Calculated properties

| Formula | Case | Method | Remark | O K-edge XANES onset shift (same atom, with defect minus without) [eV] | Shift in the center of gravity of the O K-edge absorption relative to the same atom without the defect [eV] |
|---|---|---|---|---|---|
| amorphous InGaZnO4 | O atom (neighbours Ga at 1.89 Å (which has 4 O), Ga at 2.05 Å (5 O), In at 2.32 Å (5 O), In at 2.35 Å (5 O); 2.8 Å from the defect) at an O vacancy (charge 0; the missing O was bonded to 3 In and 1 Zn; nearest metals Zn at 1.6 Å, In at 1.6 Å, In at 2.3 Å, In at 2.5 Å and Ga at 3.6 Å) | r2SCAN with a full core hole | such values missed their lab check; a learned potential made the glass | -0.56 | -0.10 |